First-principles data

When a short-circuited TiN(111)/Hf0.5Zr0.5O2(001)/TiN(111) capacitor with a polar Pca2_1 film and Ti-terminated electrodes (8 cation planes thick, ordered alloy, rock-salt TiN strained to fit the film, abrupt single-domain model, polarization counted from cubic fluorite, with 1/2 O added and 1/2 H added for each outermost cation at its top interface, polarized toward the top interface, at the interface that the polarization points away from) is calculated with r2SCAN+rVV10 (remark: not checked against measurements), the surface density of contacts between the film's O and the electrode's Ti is 22.7 per nm², the d_min(O_film–Ti_electrode) is 2.07 Å, the average contact length d_avg from oxygen in the film to titanium in the electrode is 2.16 Å, the surface density of contacts between the film's Zr and the electrode's Ti is 13.9 per nm², the d_min(Zr_film–Ti_electrode) is 2.92 Å and the average contact length d_avg from zirconium in the film to titanium in the electrode is 3.48 Å.
We ran HISS on a regular Si-Si bond with added F near the interface of SiO2 on Si0.75Ge0.25(001) strained to Si (1.6 Å into the Si0.75Ge0.25 from interface 1) (remark: one site in one model; its depth differs with its charge; the same calculation in HSE06 missed its lab check) and found that its Fermi level position above the Si0.75Ge0.25 VBM where the stable charge state changes between +1 and -1 is 0.86 eV.
When AbBcA BaCcB-stacked bilayer In2Te3 (α-In2Se3 structure) with the tetrahedral sides facing outward (site letters run upward through the stack, cations lowercase and anions uppercase) is calculated with optB86b-vdW (remark: not checked against measurements; a layer's own planes slip at some shifts, so it may keep its form only by symmetry), the VBM relative to the vacuum level above is -4.642 eV and the conduction band minimum relative to the top vacuum level is -4.290 eV.
When the reaction SiH2Cl2* → SiH2Cl* + Cl* on Si-terminated MnP-type RhSi(011) (axes b < a < c) precovered with 10.1 F per nm² (1.58 nm² cell) is calculated with rev-vdW-DF2 (remark: this method missed its lab check on clean surfaces' barriers; the layer has a lower arrangement that the search missed; the surface itself rearranges; counts from the reactant's rearranged layer; the top may be too high, as its layer is in a higher form than the reactant's; may include a further rebuilding of the surface; any barrier to entering the layer is left out; only an estimate, as no saddle converged), the ETS relative to the gas-phase reactant is 0.02 eV.
When a surface Pt atom (bonded to 9 Pt, and to C of the adsorbate; 0.2 Å above the adsorbate-free surface's top heavy atom; one of 2 alike) beside intact adsorbed C2H4 on pristine Pt(111) (surface concentration Γ = 0.94 nm⁻²) is calculated with PBEsol ΔSCF on r2SCAN+rVV10 geometries, the Pt 4f7/2 binding energy (referenced to the Fermi level, calibrated to one measured line) is 71.32 eV and the EB(Pt 4f7/2) − EB(substrate Pt 4f7/2) is 0.26 eV.
We ran HSE06 (partly with r2SCAN force constants) + T-matrix and Boltzmann transport on a chromium-for-indium substitution in c-In2O3 (C2 In site, neutral charge state, 3 unpaired electrons, 1e20 cm⁻³ defects, 300 K, relaxation-time approximation) (remark: the same calculation in r2SCAN missed its lab check; leaves out scattering by the defect's spin or reorientation) and found that its ν at 50% cumulative κL is 1.5 THz and its phonon mean free path (MFP) at which cumulative κ reaches 50% of the total is 120 nm.
We ran HSE06 ΔSCF on r2SCAN geometries on a Zn atom (neighbours O at 1.93, 1.95 and 1.99 Å; H at 1.65 Å; nearest metal Zn at 2.73 Å; 1.65 Å from the defect) at an O vacancy holding one H (charge -1; as H on metal; the missing O was bonded to 2 In and 2 Zn; nearest metals In at 2.0 Å, Zn at 2.0 Å, In at 2.1 Å, Zn at 2.3 Å and Ga at 3.4 Å) in amorphous In-Ga-Zn oxide (In:Ga:Zn = 2:1:2) (remark: not checked against measurements; a learned potential made the glass; it may ionize in a larger cell; metals trap two of the electrons, and in HSE06 such forms are almost never as stable as charge +1; without the cell's charged background, about 0.2 eV higher per unit of positive charge) and found that its Zn 2p XPS binding energy shift vs. the mean over Zn atoms in the defect-free film is 0.11 eV.
We ran TASK on r2SCAN geometries on Ge (Fd-3m) with Be on 3.12% of the Ge sites (1.4×10²¹ cm⁻³) (periodic array of neutral dopants, at the undoped r2SCAN lattice, no spin-orbit coupling, conduction band edge taken at L) (remark: the same calculation in HSE06 missed its lab check; the band edge that is followed isn't the host's outermost in this method) and found that its theoretical doping-induced band gap change between the host-like band edges is -0.058 eV.
When a Hf atom (bonded to 5 O at 1.94 to 2.21 Å; 2.7 Å from the defect's centre; 1.3 Å into the monoclinic HfO2 from the interface) at interstitial H (charge +1; 0.5 Å into the amorphous SiO2 from the interface) in a stack of (001)-oriented monoclinic HfO2 on amorphous SiO2 is calculated with PBEsol ΔSCF on HSE06 geometries (remark: atoms' shifts narrowly missed their lab check; one small model of the interface; the frozen core made Hf's shifts 21% too large in test molecules), the XPS binding-energy shift of Hf 4f from the same atom's defect-free value is 0.93 eV, the initial-state contribution to the Hf 4f core-level shift relative to the same atom without the defect is 0.93 eV and the core-hole screening contribution to the Hf 4f shift with respect to the same atom in the absence of the defect is 0.00 eV.
When non-polar orthorhombic (Pbcn) HfO2 with S on 1.56% of the anion sites (no applied stress or strain, modeled with a Hf32O63S cell) is calculated with r2SCAN+rVV10, the unit-cell volume per cation site is 36.72 Å3.
When a pair made of a chlorine-for-oxygen substitution and a hydrogen interstitial in baddeleyite (ZrO2) (charge +1, spin 1/2, on the O site with 3 Zr at a mean 2.09 Å, about C1 symmetry, nucleus: Zr with 7 O at 2.05 to 2.29 Å, 3.17 Å from the atom with the most spin) is calculated with HSE (remark: hardly checked against measurements for such a metal; this charge is never the stable one; much of the isotropic part may be the PAW potential's error; the isotropic part is numerically unsure by about 3 MHz; the orbital term is left out, and may be large; the isotropic part lacks core polarization), the smallest-magnitude principal value of the ⁹¹Zr hyperfine tensor is 13.2 MHz, the ⁹¹Zr hyperfine interaction tensor eigenvalue of second-largest magnitude is 24.7 MHz and the ⁹¹Zr principal hyperfine coupling constant of largest magnitude is 30.8 MHz.
We ran harmonic transition-state theory on optB88-vdW//rev-vdW-DF2 on the reaction Cu(dmap)2* → Cu(dmap)* + dmap* on Al-terminated θ-CuAl2(001) precovered with 2.7 C2H5 per nm² (1.83 nm² cell, dmap: 1-dimethylamino-2-propoxide) (remark: the same calculation in rev-vdW-DF2 missed its lab check on clean surfaces' barriers; the surface itself rearranges; an adsorbed state may be short-lived; the saddle has no imaginary mode on a rigid slab; may be too fast, as any rise to the separated fragments isn't counted) and found that its log10(k1/s⁻¹), forward step, T = 200 °C is 12.1, its log10(k1/s⁻¹), forward step, T = 300 °C is 12.2 and its log10(k1/s⁻¹), forward step, T = 400 °C is 12.2.
When the band of the N-C stretch of CH3 bonded to N (mixed with the N-C stretch of CH2 bonded to C and N; C-C stretch of CH3 bonded to C; the highest in wavenumber of 3 such; one mode per cell) at the reacting site after the step N-H* + Hf(NEtMe)4 → N-Hf(NEtMe)3* + HNEtMe on β-Si3N4(0001) (NH2: 6.0 nm⁻², NH: 6.0 nm⁻²) (supercell cross-section 1.5 nm²) is calculated with r2SCAN+rVV10 (remark: such values missed their lab check in r2SCAN+rVV10; the product may have lower forms), the ω_harm is 1131 1/cm.
We ran HISS on Te on Si's site next to interstitial C in diamond cubic Si (space group Fd-3m) (net spin 0 μB at charge +2 and 1 μB at charge +1) (remark: this method missed its lab check) and found that its charge-state transition level (2+/+) referenced to the VBM is 0.47 eV and its charge-state transition level (2+/+) under the CBM is 0.95 eV.
We ran HSE on the nitrogen vacancy with an added hydrogen atom near the interface of Al2O3 deposited on GaN(0001) (in the GaN, 6.2 Å away from interface 2 with Al2O3, nitrogen face (000-1)) (remark: one site in one model; the passivant doesn't stay bonded at the defect; not checked against measurements) and found that its energy gain on capture of a free H atom (positive if bound) without change of the charge state +2 is 3.31 eV, its binding energy relative to an isolated H atom (positive if bound) with the Fermi level at the valence band maximum of GaN is 2.88 eV and its H binding energy Eb (free-atom reference, positive if bound, EF at GaN midgap) is 2.06 eV.
When Si–Si bond breaking by F⁻ attack on SiH(SiH3)2-SiH3 in water (cluster model for Si) (2 additional explicit H₂O, etchant at 1 mol L⁻¹, alternative pathway (direct, no adduct) rather than the lowest found) is calculated with LC-ωPBE-D3(BJ)/SMD//B3LYP-D4 (remark: this method missed its lab check; rough, as a constrained structure stands in for a saddle), the Gibbs free energy barrier at 25 °C (largest rise from the reactants or any preceding minimum) is 122.2 kJ/mol.
When an O atom (bonded to 1 In, 1 Ga and 1 Zn; 3.72 Å from the defect) at an O vacancy holding one H (charge +1; as H on metal; the missing O was bonded to 1 In and 2 Ga; nearest metals Ga at 1.6 Å, Ga at 2.8 Å, In at 2.8 Å, In at 2.9 Å and Zn at 3.2 Å) in amorphous 1:2:1 indium-gallium-zinc oxide is calculated with r²SCAN (remark: such values missed their lab check; a learned potential made the glass), the C_Q(¹⁷O) is 4.85 MHz and the electric field gradient asymmetry parameter is 0.37.
We ran RPBE on NiAl (CsCl-type) Σ7(321)[-111] STGB with Mn substituted for Ni (areal solute density 1.09 atoms/nm²) (remark: not checked against measurements) and found that its segregation energy at the most favourable site relative to the corresponding bulk NiAl site, negative if bound is -0.35 eV.
We ran RPBE//rev-vdW-DF2 on the reaction Al(C2H5)2(EtCp)* → Al(C2H5)(EtCp)* + C2H5* on Al/Ir-terminated IrAl(110) (remark: an adsorbate's ring lies on the surface, and has nearly left its metal) and found that its forward barrier Ea,fwd, referenced to the adsorbed reactant is 0.47 eV.
We ran HSE on a pair made of a magnesium-for-hafnium substitution and a tungsten-for-hafnium substitution in HfZrO4 (space group Pc, monoclinic) (polar orthorhombic phase, Hf and Zr in alternate (001) planes, charge +1, spin 1/2, about C1 symmetry, nucleus: O with 2 Zr at 2.04 to 2.12 Å and 1 Hf at 2.16 Å, 2.8 Å from the atom with the most spin) and found that its isotropic part of the ¹⁷O hyperfine tensor is -5.36 MHz, its ¹⁷O anisotropic hfi parameter (A∥ − a)/2 is -4.39 MHz, its e²qQ/h for ¹⁷O is 2.13 MHz, its asymmetry parameter η is 0.81, its net spin within the atom's Voronoi cell is 0.023 electrons and its PAW-sphere s spin population of the atom is 0.001 electrons.
When a Zn atom (bonded to 4 O; 2.60 Å from the defect) at interstitial H (charge -1; as a hydroxyl; nearest metals Ga at 2.5 Å, Zn at 2.6 Å, Zn at 2.6 Å, Zn at 2.9 Å and Ga at 2.9 Å) in amorphous 1:1:4 indium-gallium-zinc oxide is calculated with LAK on r2SCAN geometries (remark: such values missed their lab check; a learned potential made the glass; it may ionize in a larger cell; metals trap two of the electrons, and in HSE06 such forms are almost never as stable as charge +1), the ⁶⁷Zn quadrupole coupling constant (C_Q) is 27.2 MHz.
We ran r2SCAN+rVV10 on the Mo(110)/w-Al0.67Sc0.33N(0001)/Mo(110) capacitor in short circuit (8 cation planes thick, ordered alloy with zigzag chains of the rarer cation, bcc Mo strained to fit the film, abrupt single-domain model, with 1/3 N removed for each outermost cation at its top interface, polarized away from the top interface, at the interface that the polarization points away from) (remark: not checked against measurements) and found that its surface density of contacts between the film's Sc and the electrode's Mo is 18.1 per nm², its d_min(Sc_film–Mo_electrode) is 2.62 Å and its average contact length d_avg from scandium in the film to molybdenum in the electrode is 3.29 Å.
When Sn-alloyed polar Pca2₁ ZrO2 with Sn on 6.25% of cation sites (film orientation (001), biaxial strain 0%, alloy model: one Zr30Sn2O64 SQS, domain state: single, tensor axes: 1 = long axis, 3 = P direction from the fluorite reference) is calculated with GGA-PBEsol (remark: not checked against measurements), the out-of-plane d33,f of a substrate-clamped film is -5.34 pm/V.
When Ag in place of one Mo atom in the top plane of the Mo(100) surface is calculated with BEEF-vdW on rescaled rev-vdW-DF2 geometries (remark: the same calculation in rev-vdW-DF2 missed its lab check on pure metals), the substitutional formation energy E_form (Ag supplied by solid silver, Mo removed to solid molybdenum) is -0.63 eV and the energy of the impurity at this site relative to the same kind of site 4.6 Å deep (negative means more stable here) is -2.80 eV.